Simulation summary

CaTi2O4 (space group Cmcm), Ba substituting for Ca, 16.7% Ba; r²SCAN+D3(BJ); density of states within about 0.4 eV of the Fermi level 0.397 states/eV per atom
La3AuZn2 (space group P4/mmm); r²SCAN+SOC (remark: doubtful: it includes the strain energy of another functional's geometry); formation energy -0.51 eV/atom
InAlGa2As2Sb2 (space group C2/m); PBEsol; calculated band gap 0.00 eV
Nb2O2F3(0 0 1) slab (space group C2/c), 5.4 Å thick layer; SOGGA; work function 4.61 eV